Computed values

Calculations on zinc at the carbon position in 4H-SiC (No. 186) (hexagonal C position in the 4H lattice, charge q = +1, 3 unpaired e⁻, free-carrier scattering omitted, defects at 1E20/cm3, directional avg.) with PBEsol (partly with r²SCAN force constants) + T-matrix and Boltzmann transport (remark: the same calculation in r2SCAN missed its lab check on dopants that give free carriers; the defect's scattering is probably a little low; leaves out scattering by the defect's spin or reorientation; from a small supercell, whose images affect the defect strongly) yield a relative lowering of the 300 K lattice thermal conductivity of 63 % and an additional thermal resistivity at 300 K of 4.0 m K/kW.
With RPBE ΔSCF on r²SCAN+rVV10 geometries, we obtain for a surface Mo atom (bonded to 10 Mo, and to 2 Si of the adsorbate; 0.2 Å above the adsorbate-free surface's top heavy atom) beside the adsorbed product of the step Si2H6 → SiH3* + SiH3* on bare Mo(110) surface (adsorbate coverage of 0.89 per nm²) (remark: its lab check passed, but had no case like this; the product may have lower forms) a Mo 3d5/2 core-level binding energy (CLBE, Fermi-level reference, aligned to one measured peak) of 227.71 eV and a XPS chemical shift of Mo 3d5/2 from the substrate component of -0.19 eV.
Calculations on the reaction NbCp(CO)2* → Nb(CO)2* + (Cp)* on Si-terminated NbSi2(10-12) with optB88-vdW//rev-vdW-DF2 (remark: the same calculation in rev-vdW-DF2 missed its lab check; a much lower path may exist; DFT didn't follow the whole path) yield a forward activation barrier from the adsorbed reactant of 2.20 eV.
With r²SCAN ΔSCF on r²SCAN+rVV10 geometries, we obtain for an F atom (bonded to Si of the surface) of reacted hexafluorobutadiene (split into C4F5 (on N) and F (on Si)) on amorphous Si3N4 with 4.3 NH2 and 4.3 NH per nm² (coverage 0.86 per nm²) (remark: not checked against measurements; one small patch, and a learned potential made the glass; the surface is metastable, as it has a lower form; other products may be lower) an E_B(F 1s) − E_B(F 1s of gaseous C4F6, site bonded to C at 1.31 Å) of -5.09 eV, an initial-state part of the F 1s shift (relative to F bonded to C in gaseous C4F6, 1.31 Å from its heavy neighbour) of -3.74 eV and a final-state (screening) part of the F 1s shift (relative to F bonded to C in gaseous C4F6, 1.31 Å from its heavy neighbour) of -1.35 eV.
Calculations on an N atom (in NH2; bonded to 2 H, and to O of the surface; accepting an H bond from O, donating an H bond to O) of reacted NH (turned into NH2 (with H from the slab, on O)) on α-cristobalite SiO2(101) slab with single (Q3) silanols at a coverage of 4.9 nm⁻² (adsorbate coverage of 0.61 per nm²) with PBEsol ΔSCF on r²SCAN+rVV10 geometries (remark: not checked against measurements; other products may be lower) yield a N 1s XPS peak shift in binding energy, referenced to N with 3 bonded H neighbours in NH3 vapour of 1.28 eV.
With r²SCAN+rVV10 on rescaled rev-vdW-DF2 geometries, we obtain for In in place of one W atom 4.6 Å below the W(100) surface (remark: the same calculation in rev-vdW-DF2 missed its lab check on pure metals) a substitution energy of In for W (In referenced to gas-phase InH3 minus 3/2 H2, W to solid W) of 0.14 eV.
With r2SCAN, we obtain for Cu_i in amorphous GeSe (0 charge state, average over supercells) (remark: not checked against measurements; a learned potential made the glass; charge or spin leaves the guest in some cells; an electronic state is unsure) a ΔE‡ for 10 Å migration from the lowest-energy site of 0.89 eV.
Calculations on the gas-phase dissociative electron attachment e⁻ + BH(OEt) → B(OEt) + H⁻ with r²SCAN-D4//ωB97X-D3(BJ) (remark: not checked against measurements) yield a thermochemical threshold at 0 K of 1.95 eV.
Calculations on the deprotonation of [Zr(O2)(OH)2(H2O)2] to [Zr(O2)(OH)3(H2O)]⁻ and H⁺ in aqueous solution (ligand, in any protonation state: peroxide) with PBE0-D3(BJ)/SMD//B3LYP-D4 with 12 explicit outer waters (remark: the same calculation in ωB97M-V/SMD missed its lab check; the method's mean absolute error on like measurements is 2.2 log units) yield a pKa (25 °C) of 3.1.
With r2SCAN, we obtain for an O atom (bonded to 1 In, 1 Ga and 2 Zn; 3.45 Å from the defect) at an O vacancy (charge +2; the missing O was bonded to 1 In, 1 Ga and 1 Zn; nearest metals In at 2.1 Å, Zn at 2.2 Å, Ga at 2.4 Å, Zn at 2.9 Å and Zn at 3.0 Å) in non-crystalline InGaZnO4 (remark: such values missed their lab check; a learned potential made the glass; the sign means little, as η is near 1) a C_Q(¹⁷O) of 1.00 MHz and an asymmetry η_Q of the quadrupole coupling tensor of 0.99.
With r2SCAN, we obtain for an In atom (neighbours O at 2.08, 2.13, 2.13 and 2.27 Å; H at 1.84 Å; nearest metal In at 3.31 Å; 1.84 Å from the defect) at an O vacancy holding one H (charge +1; as H on metal; the missing O was bonded to 4 In; nearest metals In at 2.1 Å, In at 2.2 Å, In at 2.3 Å, In at 2.6 Å and In at 3.5 Å) in In-Ga-Zn oxide (amorphous, 10:1:1 metal atomic ratio) (remark: not checked against measurements; a learned potential made the glass; without the cell's charged background, about 0.2 eV higher per unit of positive charge; with the core hole its sign may differ) an initial-state chemical shift of the In 1s binding energy from its mean in the defect-free film of 0.50 eV and an initial-state ΔBE(In 1s) vs. the same atom without the defect of 0.13 eV.
With ωB97X-D3(BJ), we obtain for gaseous SiMe(SiH3)⁺ (doublet, cation of: methyl(silyl)silicon) a charge of the central silicon atom in the Hirshfeld scheme of 0.58 e, a net Hirshfeld charge on the Me ligand of 0.11 e, a silyl group charge (Hirshfeld) of 0.30 e, a Hirshfeld spin population on the central Si atom of 0.71, a Hirshfeld spin population of the methyl group of 0.10 and a Hirshfeld spin population of the silyl group of 0.19.
Calculations on the reaction Ru(chd)(CO)3 → RuC9H8O3* (in which its C bonds to the surface's N; Ru(chd)(CO)3 = tricarbonyl(1,3-cyclohexadiene)ruthenium) on TiN (100), bare (1.16 nm² supercell) with optB88-vdW//r²SCAN+rVV10 (remark: r2SCAN+rVV10 missed its lab check on barriers; a structure isn't fully relaxed) yield a transition-state energy relative to the adsorbed state of 0.86 eV and an E_TS − E(separated reactants) of -0.48 eV.
With PBEsol on HSE06 geometries, we obtain for fluorine at the oxygen position in monoclinic ZrO2 (charge 0, spin 1/2, on the O site with 3 Zr at a mean 2.09 Å, about C1 symmetry, nucleus: Zr with 7 O at 2.07 to 2.29 Å, 3.32 Å from the atom with the most spin) a site spin magnetisation (Voronoi-cell integration) of 0.072 electrons.
Calculations on one As atom filling a monovacancy 1.8 Å beneath the Rh(100) surface with RPBE on rescaled rev-vdW-DF2 geometries (remark: the same calculation in rev-vdW-DF2 missed its lab check on pure metals) yield a substitution energy of As for Rh (As referenced to gas-phase AsH3 minus 3/2 H2, Rh to solid Rh) of -0.53 eV and a seg. energy (ref. like site at depth 3.7 Å, negative favors this site) of -0.16 eV.
Calculations on the etch step CH3F(g) → CH3 (on 1 O) + F (on 2 Hf) (CH3F breaking its C-F bond) on clean monoclinic HfO2(001) surface (1.06 nm² surface cell) with ωB97M-V//r²SCAN+rVV10 (remark: not checked against measurements; the surface is metastable, as it has a lower form) yield an intrinsic barrier from the adsorbed state of 1.37 eV, a transition-state energy vs. reactants at infinite separation of 0.42 eV and a reverse activation energy of 3.23 eV.
Calculations on the splitting of the Ge–N bond of Ge(OH)3-NHGe(OH)3 (a molecular model of the oxidised surface of germanium nitride) on reaction with HCl in water (associative reaction path, 1 M etchant as a preformed complex, 3 added explicit waters) with LC-ωPBE-D3(BJ)/SMD//B3LYP-D4 (remark: this method missed its lab check) yield a complexation free energy at 25 °C (reactant complex minus separated reactants) of -7.9 kJ mol⁻¹, a relative Gibbs energy of TS1 (Ge-Cl formation, 25 °C, separated reactants taken as zero) of 9.6 kJ mol⁻¹, a Gibbs free energy of the intermediate (adduct) relative to the separated reactants at 25 °C of -16.4 kJ mol⁻¹, a relative free energy of TS2 at 25 °C (Ge-N cleavage, separated reactants taken as zero) of 14.4 kJ mol⁻¹ and a relative free energy of the product complex (PC) at 25 °C, with the sum of the isolated reactants set to zero of -10.8 kJ mol⁻¹.
Calculations on Hf on Ca's site in CaF2 (Fm-3m) with HSE06 yield a nearest-neighbour distance d_NN of Hf (neighbour: F), charge +2 of 2.13 angstrom, a displacement of Hf from the lattice site in charge state +2 of 0.00 angstrom, a nearest-neighbour distance d_NN of Hf (neighbour: F), charge +1 of 2.23 angstrom, a displacement of Hf from the lattice site in charge state +1 of 0.00 angstrom, a nearest-neighbour distance d_NN of Hf (neighbour: F), charge 0 of 2.34 angstrom and a displacement of Hf from the lattice site in charge state 0 of 0.00 angstrom.
Calculations on a Zn atom (bonded to 4 O; 3.58 Å from the defect) at an O vacancy holding one H (charge -1; as H on metal; the missing O was bonded to 2 In, 1 Ga and 1 Zn; nearest metals Ga at 2.0 Å, In at 2.2 Å, In at 2.2 Å, Zn at 2.3 Å and In at 3.4 Å) in amorphous In-Ga-Zn oxide (In:Ga:Zn = 5:1:3) with r2SCAN (remark: such values missed their lab check; a learned potential made the glass; it may ionize in a larger cell; metals trap two of the electrons, and in HSE06 such forms are almost never as stable as charge +1) yield a C_Q(⁶⁷Zn) of 28.7 MHz and an asymmetry η_Q of the quadrupole coupling tensor of 0.29.
Calculations on the aqueous-phase H2O2 oxidation of the Si-Si bond in a SiH(GeH3)(SiH3)-SiH3 cluster representing SiGe (stepwise oxidation mechanism, 3 additional explicit waters, etchant concentration 1 mol/L) with LC-ωPBE-D3(BJ)/SMD//B3LYP-D4 (remark: this method missed its lab check) yield a complexation free energy at 25 °C (reactant complex minus separated reactants) of 27.2 kJ mol⁻¹, a Gibbs free energy of the first transition state (Si-O bond formation and 2 H transfers) relative to the separated reactants at 25 °C of 108.7 kJ mol⁻¹, an intermediate Gibbs free energy w.r.t. reactants at infinite separation (unbroken bond, 25 °C) of 108.4 kJ mol⁻¹, a ΔG(TS2) vs. separated reactants (Si–O formation, Si–Si and O–O scission, H transfer, 25 °C) of 153.5 kJ mol⁻¹ and a relative free energy of the product complex (PC) at 25 °C, with the sum of the isolated reactants set to zero of -440.2 kJ mol⁻¹.
Calculations on the reaction Ru(tmm)(CO)3 → Ru(tmm)(CO)2* + CO* (Ru(tmm)(CO)3 = tricarbonyl(trimethylenemethane)ruthenium) at a full inhibitor layer of 2,2,6,6-tetramethyl-3,5-heptanedione (enol) (bound by Hthd → C11H19O2* + ½ H2; 1.3 per nm²), less one molecule per cell, on pristine Cu(111) (1.48 nm² supercell) with rev-vdW-DF2//r²SCAN+rVV10 (remark: not checked against measurements; the inhibitors move aside, over an unknown barrier) yield an energy change of reaction from isolated reactants to adsorbed products of -1.18 eV.
Calculations on oxygen atom transfer between Ni(CO)3 and N2O to give NiO(CO)3 and N2 in the gas phase with transition-state theory with Eckart tunneling on CCSD(T)//ωB97X-D3(BJ) (remark: the same calculation in ωB97M-V missed its lab check on rates; needs a change of spin, so may be far slower; a far lower saddle may exist; a path in another spin may be far faster; its basis overbinds saddles with such heavy atoms, so the barrier is probably too low) yield a log10(k_∞/cm³ molecule⁻¹ s⁻¹) at 100 °C on the triplet surface of -44.9, a log10(k_∞/cm³ molecule⁻¹ s⁻¹) at 200 °C on the triplet surface of -38.0, a log10(k_∞/cm³ molecule⁻¹ s⁻¹) at 300 °C on the triplet surface of -33.4 and a log10(k_∞/cm³ molecule⁻¹ s⁻¹) at 400 °C on the triplet surface of -30.2.
With r²SCAN-D4//ωB97X-D3(BJ), we obtain for gaseous SnH(NH2) (name: amidohydridotin) (remark: not checked against measurements) an IE_v of 8.65 eV, an adiabatic ionisation energy of 8.40 eV, a vertical EA of 0.40 eV, an EA_ad of 0.63 eV and an anion vertical electron detachment energy (VEDE) of 0.79 eV.
With LAK on r²SCAN geometries, we obtain for an O atom (bonded to 3 In; 3.81 Å from the defect) at interstitial H (charge +1; as a hydroxyl; nearest metals In at 2.5 Å, In at 2.6 Å, In at 2.7 Å, In at 2.9 Å and In at 3.0 Å) in amorphous oxide of In and Zn in the atomic ratio 5:1 (remark: such values missed their lab check; a learned potential made the glass) a C_Q(¹⁷O) of 3.71 MHz.
Calculations on planar-constrained hexagonal h-Al0.75Sc0.25N with 8.33% of the cations replaced by La (in-plane lattice fixed to that of wurtzite (0001) at -2% biaxial strain, one Al32Sc12La4N48 special quasirandom structure) with r²SCAN+rVV10 yield a cell volume per cation of 22.60 Å^3, a ratio of lattice constants c/a of 1.555 and a mean of the two in-plane normal stresses (positive in tension) of -27.4 GPa.
With r²SCAN+rVV10, we obtain for a parallel bilayer of ZrSe2 midway between AbC AbC and AbC BcA stacking (stacking sequence read from the bottom up, capital letters denote anions) (remark: not checked against measurements) an E_rel (reference: AbC AbC stacking) of 28.65 meV per unit cell and an interlayer distance between facing atomic planes of 3.249 angstrom.
With r²SCAN+rVV10, we obtain for (Ga, Ta) co-doped monoclinic Hf0.5Zr0.5O2 (P21/c) with 3.12% Ga and 3.12% Ta on the cation sites (0 GPa, Hf15Zr15GaTaO64 quasirandom supercell, single configuration) (remark: not checked against measurements) a bulk modulus (Voigt–Reuss–Hill average) of 181 GPa and a VRH shear modulus of 96 GPa.
Calculations on the reaction MoCl5 → MoCl4* + Cl* at a full inhibitor layer of bis(dimethylamino)dimethylsilane (bound by SiMe2(NMe2)2 → SiC6H17N2* + ½ H2; 1.9 per nm²) on bare Ru(0001) (1.57 nm² cell, gas at 10 Pa) with transition-state theory on r²SCAN+rVV10 (remark: not checked against measurements; an unconfirmed saddle; the inhibitors move aside, over an unknown barrier; with estimated vibrations) yield a log10 of the rate constant of the reverse reaction in s⁻¹ at 400 °C of 11.7 and a log10 of the reaction probability at 400 °C of 0.0.
Calculations on one added water molecule (whole or as two hydroxyls) in amorphous In2O3 (at a site beside a void where it rests at charge 0 as two hydroxyls, with O bonded to In at 2.16 Å, In at 2.29 Å, In at 2.31 Å, and O bonded to In at 2.12 Å, In at 2.24 Å, In at 2.63 Å) with DD-PBE0 (remark: a learned potential made the glass; not checked against measurements, and a related check on crystals missed; one site in one model) yield an energy of two hydroxyls relative to the intact molecule of -0.87 eV.
With r²SCAN + dilute-defect thermodynamics with r²SCAN vibrations, we obtain for antisite silicon on the cobalt sublattice in CoSi (No. 198) (remark: not checked against measurements; the vibrations' electronic state is unsure) a log₁₀ of the thermal-equilibrium defect concentration per lattice site at 400 °C at exact stoichiometry of -25.8, a base-10 logarithm of the equilibrium number of defects per lattice site at 400 °C in off-stoichiometric material with 0.2 at.% excess cobalt of -31.1 and a base-10 logarithm of the equilibrium number of defects per lattice site at 400 °C in off-stoichiometric material with 0.2 at.% excess silicon of -15.2.
With r²SCAN+rVV10 with PBEsol's Born charges and ε∞, we obtain for anatase-phase TiO2 in which 1 Al and 1 V replace Ti atoms in a cell of 8 formula units (lowest-energy configuration found, relaxed to zero stress, space group P2, parent anatase axes with a ≤ b, single domain at 0 K and constant strain) (remark: this method missed its lab check; functionals disagree on whether it's polar; the cell is polar, so this may be a frozen ferroelectric's response) an average static dielectric constant of 55.6, a static relative permittivity along the a axis of 66.1, a static dielectric constant along b of 66.1 and a static permittivity ε_c of 34.7.
With r²SCAN-D4//ωB97X-D3(BJ), we obtain for gaseous AlMe2(OtBu) (name: (tert-butoxo)dimethylaluminium) (remark: not checked against measurements; the ion is at best metastable) an EA_ad of 0.07 eV and an anion vertical electron detachment energy (VEDE) of 0.84 eV.